Computed values

WS2, sheet, two layers, turned 180°, S over W
functional: r2SCAN+rVV10
theoretical energy band gap: 1.48 eV

FeCoB2 [Amm2]
functional: DFT (PBEsol)
net magnetic moment μ: 0.16 μ_B/atom